Computed values

* metal-ferroelectric-metal stack of (111)-oriented Pca2_1 Hf0.5Zr0.5O2 and Pt(111) electrodes at zero bias, 6 cation planes thick, ordered alloy, fcc Pt strained to fit the film, abrupt single-domain model, polarization counted from cubic fluorite, with Y in place of all the outermost cations and 1/2 O removed for each outermost cation at its top interface, polarized toward the top interface: r2SCAN+rVV10 (remark: the same calculation in HSE06 missed its lab check; an electrode reconstructed) conduction-band offset from the electrode Fermi level (P away from the interface) 2.36 eV, electron injection barrier at the electrode to which the polarization points 2.71 eV, hole barrier height for polarization directed away from the interface 2.17 eV, φBp at the interface where P points from the film into the electrode 1.82 eV
* first transition state in the aqueous cleavage of the Si-O bond of Si(OH)2-O in the ring Si(OH)2O(SiH2O)4 (a cluster model of SiO2) by F⁻ with NH4⁺, 3 further explicit waters, etchant at 1 mol/L, its parts already together, associative path; at this point: Si-F forms: ωB97M-V/SMD//B3LYP-D4 Si–O(leaving group) Wiberg bond index 0.62, IAO atomic charge at the Si centre 1.90 e, q_IAO(leaving O) -1.03 e, Si-F Wiberg bond order (forming bond) 0.21
* 4H-SiC in P63mc, vanadium (V, which isn't a vacancy) on Si's site next to interstitial C, 4H polytype, charge 0, spin 1/2, on the quasi-cubic site of Si, about Cs symmetry, nucleus: C with 3 Si at 1.85 to 1.86 Å and 1 V at 1.97 Å, 1.97 Å from the atom with the most spin, mean of 2 alike: r2SCAN on HSE06 geometries (remark: in a test radical the isotropic part was over 25% off the all-electron value) isotropic ¹³C hyperfine coupling constant -7.35 MHz, dipolar ¹³C hyperfine coupling constant T (A∥ = a_iso + 2T) 2.18 MHz
* gaseous AlEt2Cl, name: chlorodiethylaluminium: binary-encounter-Bethe (BEB) theory on G0W0 levels//ωB97X-D3(BJ) (remark: this method missed its lab check) peak electron-impact total ionization cross section (TICS) 18.9 Å²
* initial intermediate of aqueous F⁻ cleavage of the Si-N bond in Si(OH)3-NHSiH3, a cluster model for silicon nitride, 4 further explicit waters, etchant at 1 mol/L, associative path; at this point: adduct: ωB97M-V/SMD//B3LYP-D4 Si–N(leaving group) Wiberg bond index 0.75, IAO atomic charge at the Si centre 1.86 e, q_IAO(leaving N) -1.19 e, new-bond Si–F Wiberg index 0.46
* V_O containing one H in amorphous In_3Hf_1Zn_2O_x, site mean: HSE06 (relaxed in HSE06) (remark: a learned potential made the glass; not checked against measurements; leaves out levels buried in the valence band, so may be too shallow; some of its traps are shallow in r2SCAN, and may ionise in a larger cell) filled KS defect level vs. CBM, q = -1 -1.27 eV
* Al(CH3CH(CH2)CH3)3* on Al-terminated NiAl(100): optB88-vdW//rev-vdW-DF2 (remark: the same calculation in rev-vdW-DF2 missed its lab check; some starts fell apart, so it may be short-lived) Ead (negative = bound) -1.93 eV, energy of formation from Al(s), CH4(g) and H2(g) 5.64 eV
* amorphous In-Ga-Zn oxide (In:Ga:Zn = 5:1:6), In atom (bonded to 5 O; 3.45 Å from the defect) at interstitial H (charge -1; as a hydroxyl; nearest metals Zn at 2.5 Å, Zn at 2.6 Å, Ga at 2.7 Å, In at 2.7 Å and In at 2.8 Å): r2SCAN meta-GGA (remark: such values missed their lab check, which had only other elements; a learned potential made the glass; it may ionize in a larger cell; metals trap two of the electrons, and in HSE06 such forms are almost never as stable as charge +1; includes a lasting rearrangement of the glass) C_Q(¹¹⁵In) 116 MHz, quadrupolar asymmetry parameter ηQ 0.87
* amorphous-phase HfAl2O5, one Kr atom, at the minimum-energy site of one simulation cell, centre 0.72 Å from the closest atom of the guest-free glass, closest contact Kr···O = 2.63 Å: r2SCAN+rVV10 (remark: not checked against measurements; a learned potential made the glass; bonds of the glass change; counted from a lower form of the glass) E(host + dissolved gas) − E(host) − E(free gas) 2.54 eV, zero-point vibrational energy (ZPVE) correction to the solution energy 0.03 eV
* gas-phase conversion of SiH2I2 to SiHI2NHC(CH3)3 via protonolysis by (CH3)3CNH2 with release of H2: PBE0-D3(BJ)//ωB97X-D3(BJ) (remark: the same calculation in ωB97M-V missed its lab check on activation energies) ΔH‡(298 K) relative to separated reactants on the singlet surface 115.9 kJ mol⁻¹
* gas-phase ligand exchange between SiF2(CH2CH3)2 and Zn(C2H5)2 to form SiF(CH2CH3)3 and Zn(C2H5)F: PW6B95-D3(BJ)//ωB97X-D3(BJ) (remark: not checked against measurements) ΔrH(298 K) 38.8 kJ mol⁻¹
* atomic Ir adsorbed on Al/Ir-terminated IrAl(110) precovered with 6.8 Al(CH3) per nm², 1.02 nm² cell: rev-vdW-DF2 (remark: the layer rearranges into a higher form than its reference, and a lower one may exist) net charge of the adsorbed species by Bader analysis -2.87 e, work function shift upon adsorption 0.66 eV, wavenumber of the stiffest harmonic adsorbate mode 148 cm⁻¹
* Sn at the Σ7 (321)[-111] symmetric tilt grain boundary in fcc Rh, most stable site, one solute atom per 0.81 nm²: r2SCAN meta-GGA smallest Sn-Rh spacing around the Sn solute 2.55 Å, Bader charge of the tin solute 0.89 e, volume of the Voronoi polyhedron around the Sn solute 16.0 Å3
* atomic I adsorbed on Co/Si-terminated CoSi(100) precovered with 1.3 iPr-amd per nm², 1.56 nm² cell, iPr-amd: N,N'-diisopropylacetamidinate: rev-vdW-DF2 (remark: this method missed its lab check on clean surfaces) Ead (negative = bound) -2.77 eV
* amorphous multicomponent oxide with In, Ga and Zn cations in a mole ratio of 2:1:3, O atom (bonded to 2 In and 1 Zn; 3.06 Å from the defect) at an O vacancy holding one H (charge -1; as H on metal; the missing O was bonded to 1 In and 2 Zn; nearest metals Zn at 1.2 Å, In at 1.8 Å, Zn at 2.0 Å, Zn at 3.2 Å and Zn at 3.3 Å): r2SCAN meta-GGA (remark: such values missed their lab check; a learned potential made the glass; it may ionize in a larger cell; metals trap two of the electrons, and in HSE06 such forms are almost never as stable as charge +1) electric quadrupole coupling constant C_Q of the O-17 nucleus 5.18 MHz, quadrupolar asymmetry parameter ηQ 0.05
* the reaction NH3* + F* → NH2* + HF* on Si/Ti-terminated Ti5Si3(0001): harmonic transition-state theory on rev-vdW-DF2 (remark: this method missed its lab check on barriers; the program warned about an electronic state) log₁₀(k1/s⁻¹), forward step, per site with θ = 1 for each adsorbed reactant, T = 200 °C -7.9, log₁₀(k1/s⁻¹), forward step, per site with θ = 1 for each adsorbed reactant, T = 300 °C -4.1, log₁₀(k1/s⁻¹), forward step, per site with θ = 1 for each adsorbed reactant, T = 400 °C -1.4, lg(k_rev/s⁻¹) at 300 °C, site-normalised, unit coverages 9.5